DFT results

1. NbMoTe4 (P-3m1), +1% biaxial strain in the (0001) plane: rev-vdW-DF2 atomic volume 26.3 Å^3/atom
2. C2H6Zn (P2_1/c): HSE06+D3(BJ) computed electronic band gap 5.47 eV
3. Ga2Te2ClBr (P-1), ordering with P-1 symmetry, 50% of pairs unlike: LDA computed electronic band gap 1.08 eV
4. Pb3Ge5Se2Te6 (Cm), uniaxially strained by -1% along [100]: LAK (remark: doubtful) hole effective mass (harmonic mean over directions) 0.282 m0
5. Ge4SSe3 (Pm), +2% uniaxial strain along [010]: r2SCAN+rVV10 atomic volume 23.1 Å^3/atom
6. Cu2InSn (Amm2): r2SCAN+SOC (remark: doubtful: it includes the strain energy of another functional's geometry) E_form 0.05 eV atom⁻¹
7. FePt3Pd8 (P2/m), constrained to the FePt3Ni8 lattice: PBEsol electronic DOS in a window of about ±0.4 eV centered on the Fermi energy 1.088 states/eV per atom, spin polarisation in the vicinity of the Fermi level -3.85 %, largest atomic spin magnetic moment 2.823 Bohr magnetons
8. Mg3Y4Ag (P4/mmm), -1.5% biaxial strain in the (110) plane, other dimensions held: rVV10 computed electronic band gap 0.00 eV